{"compound": "substitutional C on the O site in the TiN(001)/m-HfO2(010)/TiN(001) MIM stack, O-rich by 7.5 per nm²", "system": "interface #1, 1.0 Å from the electrode's outermost atomic layer, first shell of 1 Hf and 1 Ti, 9.4×10¹³/cm²", "method": "hybrid DFT (HSE06)", "remark": "one site in one model; the defect moves or rebonds away from this site; only its sign was checked against measurements", "electron barrier shift (positive for an increase in effective work function) [eV]": -0.11}